DFT results

With ωB97M(2)//PBE0-D3(BJ), we obtain for the gas-phase reaction Sn(NEt2)2 → Sn(NHEt)(NEt2) + C2H4 (remark: not checked against measurements) a reaction enthalpy at 298 K of 63.0 kJ mol⁻¹.
Calculations on the gas-phase reaction Y(NEt2)3 → YH(NEt2)2 + EtN=CHMe with ωB97M(2)//PBE0-D3(BJ) (remark: not checked against measurements) yield a reaction enthalpy at 298 K of 183.8 kJ mol⁻¹.
With ωB97M-V//ωB97X-D3(BJ), we obtain for the gas-phase abstraction Ir(acac)(CO)2 + CH3 → Ir(CH3C(O)CHC(CH2)O)(CO)2 + CH4 (acac: acetylacetonate) (remark: this method missed its lab check on transition metals' reaction enthalpies) an enthalpy of reaction at 298 K of -43.8 kJ mol⁻¹, a reaction free energy ΔG at 100 °C and 1 bar of -41.3 kJ mol⁻¹, a reaction free energy ΔG at 200 °C and 1 bar of -40.8 kJ mol⁻¹, a reaction free energy ΔG at 300 °C and 1 bar of -40.3 kJ mol⁻¹ and a reaction free energy ΔG at 400 °C and 1 bar of -39.7 kJ mol⁻¹.
Calculations on the gas-phase protolysis CoCp2 + HCl → CoCpCl + CpH with r²SCAN-D4//ωB97X-D3(BJ) (remark: the same calculation in ωB97M-V missed its lab check on transition metals' reaction enthalpies) yield an enthalpy of reaction at 298 K of 42.7 kJ mol⁻¹.